Calculated properties

Calculations on Cr3Ge2V3 [R32] with r2SCAN yield a density of states within about 0.2 eV of the Fermi energy of 0.472 states/eV per atom. Calculations on Ge2HgS2Te [P-3m1] (at 4.5 GPa) with PBEsol yield a density of states within about 0.2 eV of the Fermi energy of 0.193 states/eV per atom. Calculations on Ir4N [Pm-3m] with PBEsol yield a density of states within about 0.2 eV of the Fermi energy of 1.426 states/eV per atom and an elastic modulus C44 of 46.83 GPa. With SOGGA, we obtain for Al3Co2Ti3 [Pmmm] (on the lattice of Co2Cu3Al3) a density of states within about 0.2 eV of the Fermi energy of 0.550 states/eV per atom. With LDA, we obtain for Fe4Ni2PdPt [Cmmm] (at 2.5 GPa) a density of states within about 0.2 eV of the Fermi energy of 0.687 states/eV per atom, a spin polarization ratio near the Fermi energy of -23.56 %, a largest on-site spin moment of 2.587 μB and an orbital magnetic moment μL of the most magnetic species of 0.058 μB. Calculations on FeGe3Ir4La2 [P-4m2] with optB86b-vdW (remark: not the ground state) yield a density of states within about 0.2 eV of the Fermi energy of 0.592 states/eV per atom, a spin polarization ratio near the Fermi energy of -15.23 % and a largest on-site spin moment of 2.438 μB. Calculations on CoGaNbRu [F-43m] with AM05+SOC yield a density of states within about 0.2 eV of the Fermi energy of 0.627 states/eV per atom, a largest on-site spin moment of 0.823 μB and a maximum on-site orbital magnetic moment (absolute value) of 0.026 μB. With r2SCAN, we obtain for MgPd2Ag [P4/mmm] a density of states within about 0.2 eV of the Fermi energy of 0.246 states/eV per atom, a ⟨vF⟩ of 8.171 10⁵ m/s, a Hill-averaged shear modulus GH of 42.83 GPa, a Young's modulus (Voigt–Reuss–Hill average) of 115.2 GPa, an elastic modulus C11 of 177.2 GPa and an elastic modulus C12 of 76.17 GPa.